compound; space group; case; expt.; method; remark; result
K3ScF6; I4/m; -; -; r²SCAN0; -; theoretical direct gap Eg,dir 9.928 eV
Ba5Bi2O2; P4/mmm, no. 123; -; -; DFT-PBEsol; doubtful: the gap is so narrow that the bands may be inverted; conduction-band effective mass 0.14 m0
BaCaHf2O6; Amm2, no. 38; -; -; DFT-PBEsol; -; theoretical band gap 3.67 eV
YHfNi2; P4/mmm, no. 123; -; -; rev-vdW-DF2; -; "DOS within ~0.2 eV of EF 0.857 states/eV per atom; average band velocity magnitude at EF 3.768 10⁵ m/s"
Ne; Fm-3m, no. 225; -; Ne (solid): bulk modulus 1.1 GPa (low-temperature solid); DFT (LDA); -; K0 9 GPa
Nb2V3Mo; R-3m, no. 166; biaxially strained by -1% in the (0001) plane; -; DFT-HSE06; -; cell volume per atom 15.2 Å³/atom
Pb4CdS3Se2; I4mm, no. 107; -; -; DFT-HSE06; -; theoretical band gap 0.78 eV
CaPd2SiP; I4mm; +1% uniaxial strain along [100], other dimensions held; -; DFT-r2SCAN; -; theoretical band gap 0.00 eV